Computed values

Task: estimate the HSE06 + spin-orbit coupling result for holes in Nb3 Sb2 Te5 [I-43m, no. 217].
Answer: largest ratio of power factor to scattering time at 300 K 13 ×10¹⁰ W/(m K² s), largest ratio of power factor to scattering time at 600 K 31 ×10¹⁰ W/(m K² s) and largest ratio of power factor to scattering time at 900 K 40 ×10¹⁰ W/(m K² s)

Task: estimate the HSE06 + spin-orbit coupling result for electrons in ordered Mg<sub>0.75</sub>Cd<sub>0.25</sub>Te [P-4m2, no. 115].
Answer: largest ratio of power factor to scattering time at 300 K 1.7 ×10¹⁰ W/(m K² s), largest ratio of power factor to scattering time at 600 K 4.5 ×10¹⁰ W/(m K² s) and largest ratio of power factor to scattering time at 900 K 13 ×10¹⁰ W/(m K² s)

Task: estimate the HSE06 + spin-orbit coupling result for electrons in Al2 In1 P3 [Cc, no. 9].
Answer: largest ratio of power factor to scattering time at 300 K 8.3 ×10¹⁰ W/(m K² s), largest ratio of power factor to scattering time at 600 K 25 ×10¹⁰ W/(m K² s) and largest ratio of power factor to scattering time at 900 K 45 ×10¹⁰ W/(m K² s)

Q: What does r2SCAN + spin-orbit coupling give for electrons in β-Bi<sub>2</sub>Ti<sub>4</sub>O<sub>11</sub>?
A: The largest ratio of power factor to scattering time at 300 K is 9.0 ×10¹⁰ W/(m K² s), the largest ratio of power factor to scattering time at 600 K is 20 ×10¹⁰ W/(m K² s) and the largest ratio of power factor to scattering time at 900 K is 27 ×10¹⁰ W/(m K² s).